fluorite-type scandium dihydride by DFT-r2SCAN => unscreened plasma energy ħω_pl 4.8 eV, root mean square electron velocity on the Fermi surface 0.60 ×10⁶ m/s, ħω_ln 40 meV, Allen–Dynes root-mean-square phonon frequency ω<sub>2</sub> 71 meV, EPC constant λ × second moment of the phonon energy ⟨ω²⟩ 1600 meV², median phonon energy weighted by α²F(ω)/ω 30 meV